Crystal	Symmetry	Case	Theory	Remark	Surface energy per unit area [J m⁻²]
alpha-Na₂UO₄	-	(110) face	r²SCAN	-	0.49
Sc₃SbS	C2/c	(241̄) face	r²SCAN	-	0.91
NaNd₅Se₈	I4̄	(100) face	r²SCAN+rVV10	-	0.94
Sr₃Au₈Sn₃	Pnnm	(010) face	r²SCAN	-	0.69
RuNb₈Mo₃O₃₂	P1	(010) face	r²SCAN	may be polar	0.66
Fe₅Pd₇	P4/mmm	(112) face	PBEsol	-	2.05
La₄InSb₂	I4̄2d	(001) face	r²SCAN+rVV10	-	1.01
Zn17MnW18N36	P-3m1	(01-11) surface	r²SCAN	may be polar	2.25